the reaction W(N(CH3)2)* + H* → W* + HN(CH3)2* on W(110) was studied in rev-vdW-DF2 (remark: the saddle is only one stage's, and another may be higher; DFT didn't follow the whole path), where its transition-state W–N bond length for the bond being broken equals 2.80 Å, its N-H separation at the saddle point for the nascent bond equals 1.04 Å, its imaginary frequency of the transition state (magnitude, rigid slab) equals 159 cm^-1, its q_Bader(ads) at the TS equals -0.11 e and its ΔE_ZPE‡ for the forward reaction equals 0.13 eV.